Calculated properties

r²SCAN gives CsMgH2F (space group P4/mmm) a volume of 15.1 Å³/atom.
GGA-PBEsol predicts that Pd3RuSi8 (space group Pm-3m) has a bulk modulus of 156 GPa.
r²SCAN gives Mo2SiP (space group Pmn21) an electron-phonon coupling constant λ of 0.473 and an electrons' mean free path at 300 K of 3.611 nm.
r²SCAN predicts that RbK3Zn2As2H2 (space group Pm) (-3.6% uniaxial strain along [001]) has a static dielectric constant of 9.0.